When RbYbZrF7 [Cmcm] is calculated with r²SCAN, the electron effective mass is 12.00 m0.

When EuCsS₂ [P6₃/mmc, #194] is calculated with r2SCAN+rVV10, the lightness (L*) is 44, the CIELAB a* (+ red, − green) is 0.00, the CIE b* is -5 and the C* (CIELAB color) is 5.

We ran r²SCAN on RuNbSrAs₂ [I4̄m2, #119] and found that its λ_dip (reflectance) is 560 nm and its minimum reflectance of the dip is 37 %.

We ran r2SCAN+U+rVV10 on NiFrBr₃ [P6₃/mmc, #194] and found that its Curie–Weiss temperature is -23 K.